First-principles data

Calculations on Cu4AgZn8 (I4/mmm, no. 139) with r2SCAN yield an avg. Bader charge (Cu) of -0.24 e, an avg. Bader charge (Ag) of 0.01 e and an avg. Bader charge (Zn) of 0.12 e.
With r2SCAN+rVV10, we obtain for C18H20N6O10 (C2, no. 5) an avg. Bader charge (C) of 0.33 e, an avg. Bader charge (H) of 0.30 e, an avg. Bader charge (O) of -0.94 e and an avg. Bader charge (N) of -0.44 e.
With r2SCAN+U, we obtain for CsRbNpF6 (P-31c, no. 163) an avg. Bader charge (Cs) of 0.94 e, an avg. Bader charge (Rb) of 0.92 e, an avg. Bader charge (Np) of 2.77 e and an avg. Bader charge (F) of -0.77 e.
With r2SCAN, we obtain for Cu14ZnAs (Amm2, no. 38) an avg. Bader charge (Cu) of 0.01 e, an avg. Bader charge (Zn) of 0.29 e and an avg. Bader charge (As) of -0.41 e.